First-principles data

compound  symmetry  case  method  remark  result
SiN(C(CH3)(NCH3))(CH3) adsorbed on a cobalt/silicon-terminated CoSi2(110) slab  -  -  r2SCAN+rVV10//rev-vdW-DF2  the same calculation in rev-vdW-DF2 missed its lab check  formation energy (against CH4(g), NH3(g), SiH4(g) and H2(g)) 2.62 eV
CH2CHCH2 adsorbed on Ni-terminated δ-Ni2Si(100) (axes b < a < c) precovered with 1.9 Cl per nm²  -  1.05 nm² cell  rev-vdW-DF2  this method missed its lab check on clean surfaces  formation energy (against CH4(g) and H2(g)) 2.03 eV; change in adsorption energy from the clean surface (positive if weaker) 0.09 eV
Si atom adsorbed on Mo(110) at a Si precoverage of 11.4 nm⁻²  -  surface cell area 1.75 nm²  optB88-vdW//rev-vdW-DF2  the same calculation in rev-vdW-DF2 missed its lab check on clean surfaces  formation energy (against SiH4(g) and H2(g)) -0.64 eV
SiBr2I/ScSi(010) (Sc/Si-terminated, axis convention c < a < b)  -  -  rev-vdW-DF2  this method missed its lab check; some starts fell apart, so it may be short-lived  formation energy (against HBr(g), SiH4(g), HI(g) and H2(g)) -5.03 eV
NH2NH on Ir(111) with 1.9 hfac nm⁻² preadsorbed  -  1.61 nm² cell, hfac: hexafluoroacetylacetonate  rev-vdW-DF2  this method missed its lab check on clean surfaces  formation energy (against NH3(g) and H2(g)) 0.10 eV
missing O atom near the interface of SiO2 on a relaxed Si0.25Ge0.75(001) substrate  -  in a-SiO2, 5.6 Å from interface 2, site bonded to 2 Si, E_F at the Si0.25Ge0.75 VBM, referenced to molecular O2  DFT-HSE06  one site in one model; not checked against measurements  formation energy (charge 0) 5.53 eV
near-interface W vacancy in the amorphous HfO2/monolayer WSe2 stack  -  3.2 Å into the monolayer WSe2 from interface 2, at a site bonded to 6 Se, Fermi level at the VBM of monolayer WSe2, against bcc W  HISS  one site in one model; a broken-symmetry spin state; a hybrid's energy for a metal is a doubtful reference; not checked against measurements  formation energy (charge -2) 6.78 eV
interstitial O near the interface of amorphous Al2O3 on amorphous InGaZn4O7  -  0.1 Å into the amorphous Al2O3 from interface 1, bonded to 2 O at charge +2, bonded to 2 Al + 3 Zn at charge -2, Fermi level at the VBM of amorphous InGaZn4O7, against O2 molecules  HISS  one site in one model; not converged with the cell's size; its depth differs with its charge; not checked against measurements  formation energy (charge +2) -1.86 eV
H interstitial near the Si2N2O–Si(001) interface  -  4.5 Å into the amorphous Si2N2O from interface 2, bonded to 1 N at charge +1, bonded to 1 N at charge -1, Fermi level at the VBM of Si, against H2 molecules  DFT-HSE06  one site in one model; its depth differs with its charge; not checked against measurements  formation energy (charge +1) -1.40 eV
interstitial H near the interface of HfO2 on GaN(0001)  -  1.0 Å into the amorphous HfO2 from interface 1, the Ga face, (0001), of GaN against HfO2, bonded to 1 O at charge +1, bonded to 2 Hf at charge -1, Fermi level at the VBM of GaN, against H2 molecules  DFT-HSE06  one site in one model; the H stays a proton, with its electrons on the stack's own atoms; not checked against measurements  formation energy (charge 0) 1.56 eV
indium interstitial near the heterointerface of an amorphous HfO2 film on amorphous In3GaZn2O8  -  6.2 Å into the amorphous In3GaZn2O8 from interface 2, bonded to 6 O at charge +3, Fermi level at the VBM of amorphous In3GaZn2O8, against tetragonal In  DFT-HSE06  one site in one model; includes a wider rearrangement of the stack; the defect moves or rebonds away from this site; not converged with the cell's size; a hybrid's energy for a metal is a doubtful reference; not checked against measurements  formation energy (charge +3) -6.86 eV
cubic Mo3Al  Pm-3n, cubic  neutral molybdenum-site vacancy  optB86b-vdW on r2SCAN geometries  not checked against measurements  formation energy (against bulk Mo) 3.20 eV
cyclo[CCHCHCHCHCH](ads) on Ti5Si3(0001), Si/Ti-terminated  -  -  rev-vdW-DF2  this method missed its lab check; the program warned about an electronic state  formation energy (against CH4(g) and H2(g)) 4.94 eV
Hf/N-terminated HfN(100) with adsorbed HfHCl2  -  -  r2SCAN+rVV10//rev-vdW-DF2  the same calculation in rev-vdW-DF2 missed its lab check  formation energy (against Hf(s), HCl(g) and H2(g)) -5.55 eV
hydrogen interstitial near the heterointerface of an amorphous La2O3 film on amorphous SiO2  -  depth of 3.5 Å in amorphous SiO2 from interface 2, 1 O neighbor(s) in charge state +1, 1 Si neighbor(s) in charge state -1, E_F = E_VBM of a-La2O3, referenced to molecular H2  DFT-r2SCAN  one site in one model; includes a wider rearrangement of the stack; not checked against measurements  formation energy (charge +1) -1.61 eV
Ni(CH3NC(CH3)NCH2) adspecies on the Al-terminated (100) surface of NiAl  -  -  r2SCAN+rVV10//rev-vdW-DF2  the same calculation in rev-vdW-DF2 missed its lab check  formation energy (against Ni(s), CH4(g), NH3(g) and H2(g)) 2.59 eV
interstitial O near the interface of amorphous HfO2 on amorphous Al2O3  -  5.8 Å into the amorphous HfO2 from interface 1, bonded to 3 Hf + 1 O at charge +2, bonded to 4 Hf at charge -2, Fermi level at the VBM of amorphous HfO2, against O2 molecules  HISS  one site in one model; not checked against measurements  formation energy (charge +2) -2.44 eV; formation energy (charge +1) -0.66 eV; formation energy (charge 0) 0.71 eV
cyclo[CH(O)CHCHCHCH](ads) on Rh(100)  -  -  rev-vdW-DF2  this method missed its lab check  formation energy (against H2O(g), CH4(g) and H2(g)) 4.19 eV
AlHI adsorbed on Al-terminated D023-ZrAl3(110)  -  -  r2SCAN+rVV10//rev-vdW-DF2  the same calculation in rev-vdW-DF2 missed its lab check  formation energy (against Al(s) and HI(g)) -1.98 eV
missing O atom near the interface of SiO2 on a relaxed Si0.75Ge0.25(001) substrate  -  in a-SiO2, 0.0 Å from interface 1, site bonded to 2 Si, E_F at the Si0.75Ge0.25 VBM, referenced to molecular O2  DFT-HSE06  one site in one model; not checked against measurements  formation energy (charge 0) 4.50 eV
vacancy on the Si site near the interface of HfO2/SiO2 on Si0.75Ge0.25(001) pseudomorphic to Si  -  7.3 Å into the Si0.75Ge0.25 from interface 4, the lower (001) face of Si0.75Ge0.25 against SiO2, at a site bonded to 1 Ge + 3 Si, Fermi level at the VBM of Si0.75Ge0.25, against Si  HISS  one site in one model; includes a wider rearrangement of the stack; the carrier is trapped on other atoms nearby; not checked against measurements  formation energy (charge +1) 4.02 eV
Ta(CH3O)4(NH3) adsorbed on the N-terminated (10-11) surface of ε-TaN  -  -  optB88-vdW//rev-vdW-DF2  the same calculation in rev-vdW-DF2 missed its lab check  formation energy (against Ta(s), CH4(g), H2O(g), NH3(g) and H2(g)) -4.09 eV
Zn_Si substitutional defect near the amorphous SiO2–amorphous InGaZnO4 interface, model 2  -  0.9 Å into the amorphous SiO2 from interface 2, at a site bonded to 4 O, Fermi level at the VBM of amorphous InGaZnO4, against hcp Zn and Si  DFT-HSE06  one site in one model; includes a wider rearrangement of the stack; not converged with the cell's size; a hybrid's energy for a metal is a doubtful reference; not checked against measurements  formation energy (charge -2) 9.72 eV
Ga vacancy near the SiO2/GaN interface, polar faces  -  0.6 Å into the GaN from interface 1, the Ga face, (0001), of GaN against SiO2, at a site bonded to 3 N + 1 O, Fermi level at the VBM of GaN, against α-Ga  DFT-HSE06  one site in one model; includes a wider rearrangement of the stack; a hybrid's energy for a metal is a doubtful reference; not checked against measurements  formation energy (charge +4) 1.06 eV; formation energy (charge +1) 2.97 eV; formation energy (charge -2) 11.00 eV